First-principles data

1. orthorhombic CdAsP (space group I2_12_12_1, No. 24): r²SCAN+rVV10 D_calc 5.17 g/cm^3, ΔE vs. competing phases 24 meV atom⁻¹, atomisation energy per atom 2.78 eV per atom
2. Hf3Zr2C2 (space group Cm): r²SCAN cell volume per atom 17.4 Å³ per atom